Q: What does HSE06 give for one N atom replacing one O atom in a-InGaZnO4 at a reduced density of 4.75 g/cm³ (3-fold O site, pre-defect distances 1.83/1.85 Å to Ga and 1.90 Å to Zn) (remark: a learned potential made the glass; not checked against measurements, and a related check on crystals missed; a single hole may be bound too weakly; one site in one model; includes a lasting rearrangement of the glass)?
A: The transition level below conduction band (+1/0) is 1.44 eV and the transition level above valence band (+1/0) is 1.16 eV.

Q: What does HISS give for two H sitting in one O vacancy of amorphous In-Zn oxide having In:Zn = 1:2 (averaged over sites) (remark: a learned potential made the glass; not checked against measurements)?
A: The transition level below conduction band (+2/0) is -0.41 eV and the transition level below conduction band (+2/0, after any downhill hop at each charge) is -0.39 eV.

Task: estimate the HSE06 result for substitutional N at the O site in amorphous Ga2O3 (O site, first coordination shell in the undefected structure: 3 Ga at 1.81, 1.87, 1.92 Å) (remark: a learned potential made the glass; not checked against measurements, and a related check on crystals missed; the RPA puts such levels lower in energy; one site in one model).
Answer: transition level below conduction band (+1/-1) 1.71 eV

Task: estimate the HISS result for N on O's site in amorphous In-Ga-Zn oxide (In:Ga:Zn = 2:1:2) (at an O site originally bonded to Zn at 1.93 Å, Zn at 1.93 Å, In at 2.16 Å, In at 2.22 Å) (remark: a learned potential made the glass; not checked against measurements, and a related check on crystals missed; one site in one model).
Answer: transition level below conduction band (+1/-1) 1.50 eV and transition level above valence band (+1/-1) 1.73 eV

Q: What does r2SCAN give for Cl on O's site in amorphous In-Ga-Zn oxide (In:Ga:Zn = 2:2:1) (at an O site originally bonded to Ga at 1.86 Å, In at 2.09 Å, In at 2.23 Å) (remark: a learned potential made the glass; not checked against measurements; one site in one model; in a larger cell the conduction band may take its electrons; the ion has left its site, so it's more like an interstitial near a neutral vacancy)?
A: The transition level below conduction band (+1/-1) is -0.72 eV.

Task: estimate the HSE06 (relaxed in HSE06) result for nitrogen substituting for oxygen in amorphous gallium zinc oxide with Ga:Zn = 1:5 (O site with d(O–Ga) = 1.80 Å and d(O–Zn) = 1.89, 1.98 Å in the defect-free cell) (remark: a learned potential made the glass; not checked against measurements, and a related check on crystals missed; the RPA puts such levels lower in energy; one site in one model).
Answer: transition level below conduction band (+1/-1) 0.86 eV

Q: What does HSE06 give for the Cl_O defect in a-In-Ga-Zn-O with a cation ratio of In:Ga:Zn = 2:3:1 (3-fold O site, pre-defect distances 1.84/1.87 Å to Ga and 2.07 Å to In) (remark: a learned potential made the glass; not checked against measurements; one site in one model; the ion has left its site, so it's more like an interstitial near a neutral vacancy; includes a lasting rearrangement of the glass)?
A: The transition level below conduction band (+1/-1) is -0.47 eV.

Q: What does HSE06 (relaxed in HSE06) give for the N_O defect in a-In-Ga-Zn-O with a cation ratio of In:Ga:Zn = 1:3:2 (O site with Ga–O = 1.84 Å, Zn–O = 1.89 Å and In–O = 2.16 Å before defect formation) (remark: a learned potential made the glass; not checked against measurements, and a related check on crystals missed; the RPA puts such levels lower in energy; one site in one model; may include the glass's own relaxation)?
A: The transition level below conduction band (+1/-1) is 1.12 eV.

Q: What does r2SCAN give for Cl on O's site in amorphous In-Ga-Zn oxide (In:Ga:Zn = 1:1:2) (at an O site originally bonded to Ga at 1.88 Å, Zn at 2.02 Å, Zn at 2.07 Å, Zn at 2.08 Å) (remark: a learned potential made the glass; not checked against measurements; one site in one model; may include the glass's own relaxation; in a larger cell the conduction band may take its electrons)?
A: The transition level below conduction band (+1/-1) is -1.28 eV.